Calculated properties

Task: estimate the DFT-PBEsol result for Ge4SeSTe2 [Pm] (1/1 SL).
Answer: strong optical absorption onset E_onset at 10 μm⁻¹ 0.872 eV, reflectance R at λ = 589 nm 48.20 %, index of refraction n for 589 nm light 4.766, extinction coefficient k at 589 nm 1.885, index of refraction n for 193 nm light 0.999 and extinction coefficient k at 193 nm 2.035

Q: What does evGW0@r2SCAN give for Al2SeSBrCl [Pm] (2/2 SL)?
A: The strong optical absorption onset E_onset at 10 μm⁻¹ is 6.523 eV, the reflectance R at λ = 589 nm is 10.23 %, the index of refraction n for 589 nm light is 1.941, the extinction coefficient k at 589 nm is 0.000, the index of refraction n for 193 nm light is 2.609 and the extinction coefficient k at 193 nm is 0.115.

Task: estimate the WC result for cubic LaAlO3 [Pm-3m].
Answer: strong optical absorption onset E_onset at 10 μm⁻¹ 4.554 eV, reflectance R at λ = 589 nm 15.28 %, index of refraction n for 589 nm light 2.284, extinction coefficient k at 589 nm 0.000, index of refraction n for 193 nm light 2.576 and extinction coefficient k at 193 nm 0.575
In experiments on LaAlO3 (R-3c), the refractive index is 2 (single crystal, at 611 nm).

Task: estimate the mTASK result for BaCdBiH [P4/nmm].
Answer: strong optical absorption onset E_onset at 10 μm⁻¹ 2.417 eV, reflectance R at λ = 589 nm 32.78 %, index of refraction n for 589 nm light 3.677, extinction coefficient k at 589 nm 0.079, index of refraction n for 193 nm light 0.727 and extinction coefficient k at 193 nm 1.710

Q: What does DFT (r2SCAN) give for Cs6TeSe5 [P31m]?
A: The strong optical absorption onset E_onset at 10 μm⁻¹ is 3.608 eV, the reflectance R at λ = 589 nm is 11.91 %, the index of refraction n for 589 nm light is 2.054, the extinction coefficient k at 589 nm is 0.021, the index of refraction n for 193 nm light is 1.377 and the extinction coefficient k at 193 nm is 0.841.

Q: What does DFT-PBEsol give for HfZr2GeO8 [P-1] (2/2 SL)?
A: The strong optical absorption onset E_onset at 10 μm⁻¹ is 4.347 eV, the reflectance R at λ = 589 nm is 16.41 %, the index of refraction n for 589 nm light is 2.362, the extinction coefficient k at 589 nm is 0.000, the index of refraction n for 193 nm light is 2.740 and the extinction coefficient k at 193 nm is 1.109.

Q: What does B3LYP give for Ga2Se2S [I41md]?
A: The strong optical absorption onset E_onset at 10 μm⁻¹ is 4.014 eV, the reflectance R at λ = 589 nm is 16.73 %, the index of refraction n for 589 nm light is 2.384, the extinction coefficient k at 589 nm is 0.000, the index of refraction n for 193 nm light is 2.713 and the extinction coefficient k at 193 nm is 1.625.

Task: estimate the DFT-PBEsol result for Rb6TeSe5 [P31m].
Answer: strong optical absorption onset E_onset at 10 μm⁻¹ 2.533 eV, reflectance R at λ = 589 nm 17.89 %, index of refraction n for 589 nm light 2.465, extinction coefficient k at 589 nm 0.024, index of refraction n for 193 nm light 1.321 and extinction coefficient k at 193 nm 1.263